Task: estimate the r2SCAN+rVV10 with HSE06 band edges result for interstitial B in zinc-blende GaSb [F-43m] (remark: a lower state may be missing; the guest may have taken a host atom's site).
Answer: most positive thermodynamically stable charge state 1 e

Q: What does HSE give for Zr on Ga's site in wurtzite GaN [P63mc] (remark: a further charge may be stable; this method missed its lab check)?
A: The most positive thermodynamically stable charge state is 1 e and the lowest stable defect charge state is 0.00 e.

Task: estimate the HSE result for a F_O center in tetragonal PbTiO3 [P4mm] (at the 1b Wyckoff position with 1 Ti nearest neighbours, average distance 1.76 Å) (remark: a further charge may be stable; this method missed its lab check).
Answer: most positive thermodynamically stable charge state 1 e and lowest stable defect charge state 0.00 e

Task: estimate the r2SCAN with HSE06 band edges result for a Pd_i center in C-type Y2O3 (remark: a further charge may be stable; a lower state may be missing).
Answer: most positive thermodynamically stable charge state 4 e

Task: estimate the r2SCAN with HSE06 band edges result for a C_i center in anosovite-type Ta3N5 (remark: a lower state may be missing; a further charge may be stable).
Answer: most positive thermodynamically stable charge state 4 e and lowest stable defect charge state -2 e

Task: estimate the DD-RSH-CAM result for a K_i center in rutile SnO2 (remark: a lower state may be missing; this method missed its lab check).
Answer: most positive thermodynamically stable charge state 1 e and lowest stable defect charge state 0.00 e

Q: What does DD-RSH-CAM give for interstitial Ag in ZrO2 [P42/nmc] (remark: a lower state may be missing; a further charge may be stable; this method missed its lab check)?
A: The most positive thermodynamically stable charge state is 4 e and the lowest stable defect charge state is -1 e.

Q: What does r2SCAN with HSE06 band edges give for an Au_i center in C [Fd-3m] (remark: a lower state may be missing; a further charge may be stable; the guest may have taken a host atom's site)?
A: The most positive thermodynamically stable charge state is 2 e and the lowest stable defect charge state is -1 e.

Task: estimate the HSE result for a Mg_Si center in zinc blende Ge0.5Si0.5.
Answer: most positive thermodynamically stable charge state 0.00 e and lowest stable defect charge state -2 e

Task: estimate the r2SCAN with HSE06 band edges result for a Sc_Si center in 3C-SiC (remark: a further charge may be stable; this method missed its lab check).
Answer: most positive thermodynamically stable charge state 0.00 e and lowest stable defect charge state -1 e

Task: estimate the HSE result for a Cu_Al center in YAl3N4 [Cm] (chemically ordered alloy, 2a site, 4 N neighbors, mean bond length 1.96 Å) (remark: a charge may not be stable; the carriers may be the host's own; this method missed its lab check).
Answer: most positive thermodynamically stable charge state 4 e

Q: What does DD-RSH-CAM give for a Ta_Ge center in diamond-cubic Ge [Fd-3m] (remark: a further charge may be stable; this method missed its lab check)?
A: The most positive thermodynamically stable charge state is 1 e and the lowest stable defect charge state is -1 e.